R-3m RbLuO2 (10-14) with a P42/nmc ZrO2 (100) overlayer was studied in r²SCAN+rVV10 with HSE06 band edges, where its valence band offset Ev(ZrO2) − Ev(RbLuO2) equals -0.249 eV and its conduction band offset Ec(ZrO2) − Ec(RbLuO2) equals 0.273 eV.

When SrCu2O2 (I41/amd) is measured, the density is 5.54 g/cm³ (single crystal, X-ray density, X-ray diffraction). tetragonal SrCu2O2 (space group I41/amd) was studied in r²SCAN, where its theoretical density equals 5.61 g/cm^3, its energy relative to competing phases equals 29 meV atom⁻¹ and its cohesive energy equals 4.58 eV/atom.

Within r²SCAN+rVV10, F-43m ZnSe (100) on a Fm-3m Na2Se (111) substrate, coincidence cell 2 is found to have an ideal work of separation (W_sep) of 0.638 J m⁻², a shortest interatomic distance across the interface of 2.43 Å and a dipole potential step across the interface of 2.19 eV.

Within r²SCAN+rVV10 with HSE06 band edges, Ima2 Ca2Al2O5 (110) with a R-3m KLaO2 (10-14) overlayer is found to have a valence band offset Ev(KLaO2) − Ev(Ca2Al2O5) of 0.211 eV and a conduction band offset Ec(KLaO2) − Ec(Ca2Al2O5) of 0.0520 eV.